Calculated properties

At the SCAN+rVV10 level, Cu₃RuLa₂ (R-3m, #166) (remark: doubtful: it includes the strain energy of another functional's geometry) shows a ΔHf of -0.18 eV per atom.
According to DFT (LDA), Ga₂Te₅ (Cmc2₁, #36) (remark: doubtful: it includes the strain energy of another functional's geometry) has a ΔHf of -0.18 eV per atom.
At the DFT-HSE06 level, InZnIrBa (R3m, #160) (remark: doubtful: it includes the strain energy of another functional's geometry) shows a ΔHf of -0.31 eV per atom.
According to vdW-DF3-opt1, Zr2TeSe (Imma) has a ΔHf of -1.10 eV per atom.
According to TPSS, BiLiCa (I4/mmm, #139) (remark: doubtful: it includes the strain energy of another functional's geometry) has a ΔHf of -0.72 eV per atom.
According to DFT (LDA), AlCuIrNb (F-43m, #216) has a ΔHf of -0.47 eV per atom.
At the MACE-MPA-0 (machine-learned potential) level, AlGaHf (P4/nmm, #129) shows a ΔHf of -0.41 eV per atom.
At the SevenNet-l3i5 (machine-learned potential) level, Ga₁₂Mn (Im-3, #204) shows a ΔHf of -0.03 eV per atom.
According to DFT-r2SCAN, GaCaN (P4/nmm, #129) has a ΔHf of -0.86 eV per atom.
At the PET-OMat-S (machine-learned potential) level, CuNb (P4/mmm, #123) shows a ΔHf of 0.10 eV per atom.
According to PET-MAD-S 1.6 (machine-learned potential), LuLiSeTe (P3m1, #156) has a ΔHf of -1.66 eV per atom.
At the r²SCAN+SOC level, AlGa₂Ti (I4/mmm, #139) shows a ΔHf of -0.39 eV per atom.